[r²SCAN] non-crystalline In–Ga–Zn oxide with [In]:[Ga]:[Zn] = 4:2:3, Zn atom (bonded to 4 O; 3.64 Å from the defect) at an O vacancy with one H 3.4 Å away (charge -1; as H on metal; the missing O was bonded to 1 In, 1 Ga and 2 Zn; the metals nearest to the vacant site are In at 1.4 Å, In at 2.1 Å, In at 2.1 Å, Zn at 3.0 Å and Ga at 3.4 Å) (remark: not checked against measurements; a learned potential made the glass; metals trap two of the electrons, and in HSE06 such forms are almost never as stable as charge +1; without the cell's charged background, about 0.2 eV higher per unit of positive charge; with the core hole its sign may differ): Zn 1s binding energy shift in the initial-state approximation, relative to the Zn mean in the pristine film = 0.14 eV, initial-state Zn 1s core-level shift (CLS) from the same atom's binding energy in the pristine structure = -0.13 eV
[r²SCAN] amorphous In-Zn-O with In:Zn = 1:5, Zn atom (bonded to 4 O; 3.85 Å from the defect) (the lower in shift of 2 such) at two interstitial H from a split H2 (charge 0; as one H on metal and a hydroxyl; the metals nearest to either H are Zn at 1.6 Å, Zn at 2.4 Å, Zn at 2.5 Å, In at 2.6 Å and In at 2.7 Å) (remark: not checked against measurements; a learned potential made the glass; includes a lasting rearrangement of the glass; with the core hole its sign may differ): Zn 1s binding energy shift in the initial-state approximation, relative to the Zn mean in the pristine film = 0.18 eV, initial-state Zn 1s core-level shift (CLS) from the same atom's binding energy in the pristine structure = 0.03 eV
[r²SCAN] non-crystalline In–Ga–Zn oxide with [In]:[Ga]:[Zn] = 1:1:2, Zn atom (bonded to 4 O; 3.79 Å from the defect) at an O vacancy (charge +2; the missing O was bonded to 1 In and 2 Ga; nearest metals Ga at 1.8 Å, In at 2.4 Å, Ga at 2.7 Å, Ga at 3.2 Å and In at 3.6 Å) (remark: not checked against measurements; a learned potential made the glass; without the cell's charged background, about 0.2 eV higher per unit of positive charge; with the core hole its sign may differ): Zn 1s binding energy shift in the initial-state approximation, relative to the Zn mean in the pristine film = 0.56 eV, initial-state Zn 1s core-level shift (CLS) from the same atom's binding energy in the pristine structure = 0.57 eV
[r²SCAN] non-crystalline In–Ga–Zn oxide with [In]:[Ga]:[Zn] = 2:1:2, Zn atom (bonded to 4 O; 3.44 Å from the defect) at an O vacancy with one H 2.9 Å away (charge -1; as H on metal; the missing O was bonded to 2 Ga and 1 Zn; the metals nearest to the vacant site are In at 2.1 Å, In at 2.1 Å, Zn at 2.2 Å, Zn at 3.3 Å and Ga at 3.4 Å) (remark: not checked against measurements; a learned potential made the glass; it may ionize in a larger cell; metals trap two of the electrons, and in HSE06 such forms are almost never as stable as charge +1; includes a lasting rearrangement of the glass; without the cell's charged background, about 0.2 eV higher per unit of positive charge; with the core hole its sign may differ): Zn 1s binding energy shift in the initial-state approximation, relative to the Zn mean in the pristine film = 0.48 eV, initial-state Zn 1s core-level shift (CLS) from the same atom's binding energy in the pristine structure = 0.44 eV
[r²SCAN] amorphous Ga-Zn-O with Ga:Zn = 1:2, Zn atom (bonded to 3 O; 3.89 Å from the defect) at an O vacancy (charge 0; the missing O was bonded to 1 Ga and 3 Zn; nearest metals Zn at 1.6 Å, Zn at 1.7 Å, Ga at 1.8 Å, Zn at 2.3 Å and Zn at 3.5 Å) (remark: not checked against measurements; a learned potential made the glass; with the core hole its sign may differ): Zn 1s binding energy shift in the initial-state approximation, relative to the Zn mean in the pristine film = 0.95 eV, initial-state Zn 1s core-level shift (CLS) from the same atom's binding energy in the pristine structure = 0.00 eV
[r²SCAN] amorphous Ga-Zn-O with Ga:Zn = 2:1, Zn atom (bonded to 4 O; 3.83 Å from the defect) at interstitial H (charge +1; as a hydroxyl; nearest metals Ga at 2.4 Å, Zn at 2.5 Å, Zn at 2.6 Å, Ga at 2.8 Å and Ga at 3.1 Å) (remark: not checked against measurements; a learned potential made the glass; without the cell's charged background, about 0.2 eV higher per unit of positive charge; with the core hole its sign may differ): Zn 1s binding energy shift in the initial-state approximation, relative to the Zn mean in the pristine film = -0.31 eV, initial-state Zn 1s core-level shift (CLS) from the same atom's binding energy in the pristine structure = 0.11 eV
[r²SCAN] amorphous In-Zn oxide (In:Zn = 1:1), Zn atom (bonded to 4 O; 3.94 Å from the defect) at an O vacancy holding two H (charge +2; as one H on metal and a hydroxyl; the missing O was bonded to 3 In; nearest metals In at 1.9 Å, In at 2.3 Å, In at 2.7 Å, Zn at 3.3 Å and Zn at 3.4 Å) (remark: not checked against measurements; a learned potential made the glass; includes a lasting rearrangement of the glass; without the cell's charged background, about 0.2 eV higher per unit of positive charge; with the core hole its sign may differ): Zn 1s binding energy shift in the initial-state approximation, relative to the Zn mean in the pristine film = 0.06 eV, initial-state Zn 1s core-level shift (CLS) from the same atom's binding energy in the pristine structure = -0.39 eV
[r²SCAN] non-crystalline In–Ga–Zn oxide with [In]:[Ga]:[Zn] = 2:1:1, Zn atom (bonded to 4 O; 3.91 Å from the defect) at an O vacancy (charge 0; the missing O was bonded to 1 In and 2 Ga; nearest metals In at 1.6 Å, Ga at 1.7 Å, Ga at 2.2 Å, Zn at 3.4 Å and Zn at 3.5 Å) (remark: not checked against measurements; a learned potential made the glass; with the core hole its sign may differ): Zn 1s binding energy shift in the initial-state approximation, relative to the Zn mean in the pristine film = 0.00 eV, initial-state Zn 1s core-level shift (CLS) from the same atom's binding energy in the pristine structure = -0.16 eV
[r²SCAN] amorphous In-Zn oxide (In:Zn = 1:3), Zn atom (bonded to 5 O; 3.75 Å from the defect) at an O vacancy with one H 4.1 Å away (charge -1; as H on metal; the missing O was bonded to 1 In and 3 Zn; the metals nearest to the vacant site are In at 1.4 Å, Zn at 1.8 Å, Zn at 2.1 Å, Zn at 2.7 Å and Zn at 3.3 Å) (remark: not checked against measurements; a learned potential made the glass; it may ionize in a larger cell; metals trap two of the electrons, and in HSE06 such forms are almost never as stable as charge +1; without the cell's charged background, about 0.2 eV higher per unit of positive charge; with the core hole its sign may differ): Zn 1s binding energy shift in the initial-state approximation, relative to the Zn mean in the pristine film = -0.64 eV, initial-state Zn 1s core-level shift (CLS) from the same atom's binding energy in the pristine structure = 0.04 eV
[r²SCAN] amorphous Ga-Zn-O with Ga:Zn = 1:1, Zn atom (bonded to 4 O; 2.69 Å from the defect) at interstitial H (charge -1; as H on metal; nearest metals Zn at 1.7 Å, Zn at 1.8 Å, Zn at 2.3 Å, Zn at 2.4 Å and Zn at 2.7 Å) (remark: not checked against measurements; a learned potential made the glass; usually not the lowest form at this charge; includes a lasting rearrangement of the glass; without the cell's charged background, about 0.2 eV higher per unit of positive charge; with the core hole its sign may differ): Zn 1s binding energy shift in the initial-state approximation, relative to the Zn mean in the pristine film = -0.41 eV, initial-state Zn 1s core-level shift (CLS) from the same atom's binding energy in the pristine structure = -0.06 eV
[r²SCAN] amorphous InGaZnO₄, Zn atom (bonded to 4 O; to 5 O without the defect; 3.74 Å from the defect) at an O vacancy with one H 4.2 Å away (charge -1; as H on metal; the missing O was bonded to 2 In, 1 Ga and 1 Zn; the metals nearest to the vacant site are In at 1.6 Å, In at 2.0 Å, Zn at 2.2 Å, Ga at 3.3 Å and Ga at 3.4 Å) (remark: not checked against measurements; a learned potential made the glass; metals trap two of the electrons, and in HSE06 such forms are almost never as stable as charge +1; without the cell's charged background, about 0.2 eV higher per unit of positive charge; with the core hole its sign may differ): Zn 1s binding energy shift in the initial-state approximation, relative to the Zn mean in the pristine film = 0.00 eV, initial-state Zn 1s core-level shift (CLS) from the same atom's binding energy in the pristine structure = -0.02 eV
[r²SCAN] non-crystalline In–Ga–Zn oxide with [In]:[Ga]:[Zn] = 1:3:6, Zn atom (bonded to 4 O; 2.62 Å from the defect) at interstitial H (charge +1; as a hydroxyl; nearest metals Ga at 2.4 Å, Zn at 2.6 Å, Zn at 2.6 Å, Ga at 2.8 Å and Zn at 3.1 Å) (remark: not checked against measurements; a learned potential made the glass; without the cell's charged background, about 0.2 eV higher per unit of positive charge; with the core hole its sign may differ): Zn 1s binding energy shift in the initial-state approximation, relative to the Zn mean in the pristine film = 0.38 eV, initial-state Zn 1s core-level shift (CLS) from the same atom's binding energy in the pristine structure = 0.04 eV
[r²SCAN] non-crystalline In–Ga–Zn oxide with [In]:[Ga]:[Zn] = 1:1:4, Zn atom (bonded to 4 O; 3.16 Å from the defect) at an O vacancy (charge +2; the missing O was bonded to 1 Ga and 2 Zn; nearest metals Zn at 2.1 Å, Zn at 2.3 Å, Ga at 2.9 Å, Zn at 3.1 Å and Zn at 3.2 Å) (remark: not checked against measurements; a learned potential made the glass; without the cell's charged background, about 0.2 eV higher per unit of positive charge; with the core hole its sign may differ): Zn 1s binding energy shift in the initial-state approximation, relative to the Zn mean in the pristine film = 0.23 eV, initial-state Zn 1s core-level shift (CLS) from the same atom's binding energy in the pristine structure = 0.02 eV
[r²SCAN] amorphous In-Zn-O with In:Zn = 5:1, Zn atom (bonded to 4 O; 3.06 Å from the defect) at an O vacancy holding one H (charge +1; as H on metal; the missing O was bonded to 3 In; nearest metals In at 2.1 Å, In at 2.3 Å, In at 2.4 Å, Zn at 3.1 Å and In at 3.8 Å) (remark: not checked against measurements; a learned potential made the glass; without the cell's charged background, about 0.2 eV higher per unit of positive charge; with the core hole its sign may differ): Zn 1s binding energy shift in the initial-state approximation, relative to the Zn mean in the pristine film = 0.18 eV, initial-state Zn 1s core-level shift (CLS) from the same atom's binding energy in the pristine structure = 0.07 eV
[r²SCAN] amorphous Ga-Zn-O with Ga:Zn = 1:5, Zn atom (bonded to 5 O; to 4 O without the defect; 3.99 Å from the defect) at interstitial H (charge -1; as a hydroxyl; nearest metals Zn at 2.3 Å, Zn at 2.4 Å, Zn at 2.6 Å, Ga at 2.6 Å and Zn at 2.6 Å) (remark: not checked against measurements; a learned potential made the glass; metals trap two of the electrons, and in HSE06 such forms are almost never as stable as charge +1; includes a lasting rearrangement of the glass; without the cell's charged background, about 0.2 eV higher per unit of positive charge; with the core hole its sign may differ): Zn 1s binding energy shift in the initial-state approximation, relative to the Zn mean in the pristine film = -0.34 eV, initial-state Zn 1s core-level shift (CLS) from the same atom's binding energy in the pristine structure = 0.21 eV
[r²SCAN] amorphous In-Zn-O with In:Zn = 1:2, Zn atom (bonded to 4 O; 3.98 Å from the defect) at an O vacancy (charge +2; the missing O was bonded to 4 Zn; nearest metals Zn at 2.0 Å, Zn at 2.1 Å, Zn at 2.3 Å, Zn at 2.5 Å and Zn at 3.5 Å) (remark: not checked against measurements; a learned potential made the glass; includes a lasting rearrangement of the glass; without the cell's charged background, about 0.2 eV higher per unit of positive charge; with the core hole its sign may differ): Zn 1s binding energy shift in the initial-state approximation, relative to the Zn mean in the pristine film = -0.26 eV, initial-state Zn 1s core-level shift (CLS) from the same atom's binding energy in the pristine structure = -0.04 eV
[r²SCAN] non-crystalline In–Ga–Zn oxide with [In]:[Ga]:[Zn] = 5:1:6, Zn atom (bonded to 4 O; 3.84 Å from the defect) at two interstitial H from a split H2 (charge 0; as one H on metal and a hydroxyl; the metals nearest to either H are Zn at 1.7 Å, Zn at 1.8 Å, In at 2.7 Å, Zn at 2.7 Å and Zn at 2.7 Å) (remark: not checked against measurements; a learned potential made the glass; with the core hole its sign may differ): Zn 1s binding energy shift in the initial-state approximation, relative to the Zn mean in the pristine film = -0.01 eV, initial-state Zn 1s core-level shift (CLS) from the same atom's binding energy in the pristine structure = 0.14 eV
[r²SCAN] non-crystalline In–Ga–Zn oxide with [In]:[Ga]:[Zn] = 2:3:1, Zn atom (bonded to 4 O; 3.91 Å from the defect) at an O vacancy (charge +2; the missing O was bonded to 2 Ga and 1 Zn; nearest metals Ga at 1.7 Å, Ga at 2.3 Å, Zn at 2.5 Å, Ga at 3.4 Å and Zn at 3.7 Å) (remark: not checked against measurements; a learned potential made the glass; includes a lasting rearrangement of the glass; without the cell's charged background, about 0.2 eV higher per unit of positive charge; with the core hole its sign may differ): Zn 1s binding energy shift in the initial-state approximation, relative to the Zn mean in the pristine film = 0.22 eV, initial-state Zn 1s core-level shift (CLS) from the same atom's binding energy in the pristine structure = 0.15 eV
[r²SCAN] non-crystalline In–Ga–Zn oxide with [In]:[Ga]:[Zn] = 2:1:3, Zn atom (bonded to 4 O; 2.70 Å from the defect) at an O vacancy holding two H (charge 0; as two H on metals; the missing O was bonded to 2 In and 2 Zn; nearest metals In at 2.2 Å, In at 2.2 Å, Zn at 2.4 Å, Zn at 3.1 Å and Zn at 3.1 Å) (remark: not checked against measurements; a learned potential made the glass; with the core hole its sign may differ): Zn 1s binding energy shift in the initial-state approximation, relative to the Zn mean in the pristine film = 0.29 eV, initial-state Zn 1s core-level shift (CLS) from the same atom's binding energy in the pristine structure = 0.07 eV
[r²SCAN] amorphous In-Zn-O with In:Zn = 2:1, Zn atom (bonded to 4 O; to 5 O without the defect; 2.41 Å from the defect) at an O vacancy holding one H (charge +1; as H on metal; the missing O was bonded to 1 In and 2 Zn; nearest metals Zn at 1.9 Å, In at 1.9 Å, Zn at 2.4 Å, In at 3.4 Å and In at 3.5 Å) (remark: not checked against measurements; a learned potential made the glass; without the cell's charged background, about 0.2 eV higher per unit of positive charge; with the core hole its sign may differ): Zn 1s binding energy shift in the initial-state approximation, relative to the Zn mean in the pristine film = -0.04 eV, initial-state Zn 1s core-level shift (CLS) from the same atom's binding energy in the pristine structure = 0.45 eV
[r²SCAN] non-crystalline In–Ga–Zn oxide with [In]:[Ga]:[Zn] = 1:2:1, Zn atom (neighbours O at 1.97, 1.99 and 2.08 Å; H at 1.60 Å; nearest metal Zn at 2.88 Å; 1.6 Å from the defect) at an O vacancy holding one H (charge -1; as H on metal; the missing O was bonded to 1 In and 2 Zn; nearest metals Zn at 1.7 Å, Zn at 1.9 Å, In at 2.3 Å, Ga at 3.3 Å and Ga at 3.7 Å) (remark: not checked against measurements; a learned potential made the glass; metals trap two of the electrons, and in HSE06 such forms are almost never as stable as charge +1; without the cell's charged background, about 0.2 eV higher per unit of positive charge; with the core hole its sign may differ): Zn 1s binding energy shift in the initial-state approximation, relative to the Zn mean in the pristine film = 0.64 eV, initial-state Zn 1s core-level shift (CLS) from the same atom's binding energy in the pristine structure = 0.73 eV
[r²SCAN] non-crystalline In–Ga–Zn oxide with [In]:[Ga]:[Zn] = 1:4:1, Zn atom (bonded to 5 O; 3.90 Å from the defect) at an O vacancy holding one H (charge +1; as H on metal; the missing O was bonded to 1 In, 2 Ga and 1 Zn; nearest metals Ga at 1.8 Å, Zn at 2.1 Å, Ga at 2.3 Å, In at 2.4 Å and Ga at 3.5 Å) (remark: not checked against measurements; a learned potential made the glass; without the cell's charged background, about 0.2 eV higher per unit of positive charge; with the core hole its sign may differ): Zn 1s binding energy shift in the initial-state approximation, relative to the Zn mean in the pristine film = -0.14 eV, initial-state Zn 1s core-level shift (CLS) from the same atom's binding energy in the pristine structure = 0.07 eV
[r²SCAN] amorphous Ga-Zn-O with Ga:Zn = 5:1, Zn atom (bonded to 4 O; to 5 O without the defect; 3.60 Å from the defect) at an O vacancy with one H 2.0 Å away (charge -1; as H on metal; the missing O was bonded to 3 Ga; the metals nearest to the vacant site are Ga at 1.2 Å, Ga at 1.5 Å, Ga at 2.9 Å, Ga at 3.3 Å and Ga at 3.5 Å) (remark: not checked against measurements; a learned potential made the glass; metals trap two of the electrons; includes a lasting rearrangement of the glass; without the cell's charged background, about 0.2 eV higher per unit of positive charge; with the core hole its sign may differ): Zn 1s binding energy shift in the initial-state approximation, relative to the Zn mean in the pristine film = 0.38 eV, initial-state Zn 1s core-level shift (CLS) from the same atom's binding energy in the pristine structure = 0.32 eV